formula, space group, method, result
tetragonal In1 Pd5 Sn1, #123, r2SCAN, unscreened Drude plasma frequency ħω_p 5.25 eV; lowest principal unscreened plasma frequency 5.10 eV; plasmonic quality factor −ε1/ε2 at 633 nm 0.62; opaque-surface solar absorptance α_sol 35 %; luminous transmittance of a 10 nm thick film 25 %; width of the photon-energy range with hyperbolic dispersion 0.00 eV
monoclinic Au2 N1 Y6, #14, r2SCAN, resistivity–mean free path product along the worst axis 45.3 ×10⁻¹⁶ Ω m²